First-principles data

At the rev-vdW-DF2 level, RuH2(PF3)4 adsorbed on Al-terminated RuAl(100) precovered with 2.5 CH3 per nm² (1.61 nm² cell) (remark: an adsorbed state may be short-lived) shows a r_max(Ru–P), adsorbate-internal bonds of 2.27 angstrom, a r_max(F–P), adsorbate-internal bonds of 1.58 angstrom and a r_max(Ru–H), adsorbate-internal bonds of 1.70 angstrom.